Simulation summary

ωB97M-V//r2SCAN+rVV10 run on HfCp(NMe2)3 adsorbed on amorphous SiO2 with 4.1 OH per nm², coverage 0.69 per nm², reacted: HfC11H24N3 (with H from the surface, on O) (remark: the same calculation in r2SCAN+rVV10 missed its lab check; one small patch, and a learned potential made the glass; the surface is metastable, as it has a lower form; other products may be lower) finished: reactive adsorption energy relative to the gas-phase molecule (negative = exothermic) = -2.72 eV
rev-vdW-DF2 run on adsorption of SiHCl3 on Ta-terminated θ-TaN(0001) (bare), coverage 1.12 per nm², reacted: split into SiH (on Ta) and 3 × Cl (on Ta), 3 Si-Cl bonds opened (remark: the same calculation in r2SCAN+rVV10 missed its lab check; the surface is metastable, as it has a lower form; other products may be lower) finished: reactive adsorption energy relative to the gas-phase molecule (negative = exothermic) = -6.78 eV
rev-vdW-DF2//r2SCAN+rVV10 run on EtCOOH adsorbed on Si(100)-(2×1), with one OH and one H on each dimer, and every OH on the same side of the row, coverage 0.85 per nm², reacted: 1 of its O on 1 Si, 1 of its C on 1 Si, inserted into a surface bond, and in the surface 1 Si-Si bond opened (remark: not checked against measurements; other products may be lower) finished: reactive adsorption energy relative to the gas-phase molecule (negative = exothermic) = -0.79 eV
rev-vdW-DF2 run on MeSO3H adsorbed on TiN(111), with a full layer of NH in the places of the next N, coverage 1.08 per nm², reacted: split into CH3SO3 (unbound) and H (on N), 1 O-H bond opened (remark: not checked against measurements; an idealized termination; other products may be lower) finished: reactive adsorption energy relative to the gas-phase molecule (negative = exothermic) = -1.18 eV
r2SCAN+rVV10 run on HF on an amorphous HfO2 film surface with [OH] = 6.7 nm⁻², coverage 0.84 per nm², reacted: split into F (on Hf) and H (on O), 1 F-H bond opened (remark: not checked against measurements; one small patch, and a learned potential made the glass; other products may be lower) finished: reactive adsorption energy relative to the gas-phase molecule (negative = exothermic) = -1.55 eV
ωB97M-V//r2SCAN+rVV10 run on SiH3(NMe2) adsorbed on bare Cu2O(111), coverage 0.81 per nm², reacted: split into SiC2H8N (on Cu and O) and H (on Cu), 1 Si-H bond opened (remark: not checked against measurements; other products may be lower) finished: reactive adsorption energy relative to the gas-phase molecule (negative = exothermic) = -2.62 eV
r2SCAN+rVV10 run on SiH4 adsorbed on hydroxylated wurtzite ZnO(0001), with 5.6 bridging OH per nm², coverage 0.92 per nm², reacted: split into SiH3 (on O) and H (on Zn), 1 Si-H bond opened (remark: not checked against measurements; the slab has an unscreened polarization field; other products may be lower) finished: reactive adsorption energy relative to the gas-phase molecule (negative = exothermic) = -1.35 eV
RPBE-D3//r2SCAN+rVV10 run on AlMe2Cl adsorbed on bare monoclinic WO3(001), coverage 0.92 per nm², reacted: split into AlCH3Cl (on O and W) and CH3 (on O), 1 Al-C bond opened (remark: not checked against measurements; electrons probably enter the slab's conduction band, so it's sensitive to the cell and method; counts from the monomer, though the vapour can be largely dimers; other products may be lower) finished: reactive adsorption energy relative to the gas-phase molecule (negative = exothermic) = -1.56 eV
HSE06-D3//r2SCAN+rVV10 run on AlMe3 adsorbed on bare amorphous Al2O3, coverage 0.90 per nm², reacted: split into AlC2H6 (on Al and O) and CH3 (on Al), 1 Al-C bond opened (remark: not checked against measurements; one small patch, and a learned potential made the glass; counts from the monomer, though the vapour can be largely dimers; other products may be lower) finished: reactive adsorption energy relative to the gas-phase molecule (negative = exothermic) = -3.21 eV
r2SCAN+rVV10 run on adsorbed TaCl5 on bare W(110), coverage 0.88 per nm², reacted: split into TaCl4 (on W) and Cl (on W), 1 Ta-Cl bond opened (remark: this method missed its lab check; other products may be lower) finished: reactive adsorption energy relative to the gas-phase molecule (negative = exothermic) = -5.52 eV
HSE06-D3//r2SCAN+rVV10 run on AlMe2Cl adsorbed on bare Si0.5Ge0.5(100), with buckled dimers (p(2×2)), coverage 0.82 per nm², reacted: split into AlCH3Cl (on Ge and Si) and CH3 (on Si), 1 Al-C bond opened (remark: the same calculation in r2SCAN+rVV10 missed its lab check; one random arrangement of the alloy; counts from the monomer, though the vapour can be largely dimers; other products may be lower) finished: reactive adsorption energy relative to the gas-phase molecule (negative = exothermic) = -2.57 eV
RPBE-D3//r2SCAN+rVV10 run on HBr adsorbed on hydroxylated rutile SnO2(110), with 4.7 terminal OH and 4.7 bridging OH per nm², coverage 0.78 per nm², reacted: split into Br (unbound) and H (on O), 1 Br-H bond opened (remark: not checked against measurements; depends on the slab's thickness; other products may be lower) finished: reactive adsorption energy relative to the gas-phase molecule (negative = exothermic) = -0.70 eV
ωB97M-V//r2SCAN+rVV10 run on SiCl4 adsorbate on an InP(100)-(2×2) slab ending in P dimers that each hold one H atom, coverage 0.72 per nm², reacted: split into SiCl3 (on P) and Cl (on In), 1 Si-Cl bond opened (remark: not checked against measurements; other products may be lower) finished: reactive adsorption energy relative to the gas-phase molecule (negative = exothermic) = -0.79 eV
rev-vdW-DF2 run on adsorbed NF3 on bare Cu(111), coverage 1.14 per nm², reacted: split into NF (on Cu) and 2 × F (on Cu), 2 F-N bonds opened (remark: the same calculation in r2SCAN+rVV10 missed its lab check; other products may be lower) finished: reactive adsorption energy relative to the gas-phase molecule (negative = exothermic) = -4.04 eV
ωB97M-V//r2SCAN+rVV10 run on SiH2Cl2 at the clean hexagonal La2O3(0001) surface, coverage 0.83 per nm², reacted: split into SiH2Cl (on La and O) and Cl (on La), 1 Si-Cl bond opened (remark: not checked against measurements; other products may be lower) finished: reactive adsorption energy relative to the gas-phase molecule (negative = exothermic) = -2.43 eV
r2SCAN+rVV10 run on HBr adsorbed on Mo(110), with half a layer of O in threefold hollows (2×1), coverage 0.89 per nm², reacted: split into Br (on Mo) and H (on Mo), 1 Br-H bond opened (remark: not checked against measurements) finished: reactive adsorption energy relative to the gas-phase molecule (negative = exothermic) = -2.29 eV